At the PBEsol level, NiV2Ge2 (C2/m, #12) shows an enthalpy of formation of -0.27 eV atom⁻¹.